{"formula": "Ga13O6Se9", "sg": "C2", "xc": "r²SCAN", "G [GPa]": 16, "Young's modulus E [GPa]": 40}
{"formula": "Al2Si4O10(O2)", "sg": "P-1", "xc": "r2SCAN+rVV10", "G [GPa]": 40, "Young's modulus E [GPa]": 98}
{"formula": "carborundum", "sg": "Pbam", "xc": "r²SCAN", "G [GPa]": 182, "Young's modulus E [GPa]": 427, "experimental value": "SiC (6H, P63mc): Young's modulus 450 GPa (approximate value); SiC (alpha, P63mc): shear modulus 186 GPa (293 K)"}
{"formula": "PbSn3O8", "sg": "R-3", "xc": "r2SCAN+rVV10", "G [GPa]": 104, "Young's modulus E [GPa]": 268}